DFT results

A (0001) slab of niobium tin carbide (Nb16Sn5C12) (P-6m2, no. 187) was studied in DFT-r2SCAN, where its surface energy equals 0.20 J m⁻².
Within DFT-r2SCAN, the (100) surface of zircon-type ScVO4 (I41/amd) is found to have a surface energy of 0.60 J m⁻².